Calculated properties

HSE06 on r2SCAN geometries gives an O atom (bonded to 1 In, 1 Ga and 1 Zn; 2.05 Å from the defect) at interstitial H (charge +1; as a hydroxyl; nearest metals Ga at 2.4 Å, In at 2.7 Å, Ga at 2.8 Å, Zn at 2.9 Å and In at 3.5 Å) in amorphous InGaZnO4 with a low mass density of 5.53 g cm⁻³ (remark: such values missed their lab check; a learned potential made the glass; the sign means little, as η is near 1) an electric quadrupole coupling constant C_Q of the O-17 nucleus of -4.24 MHz.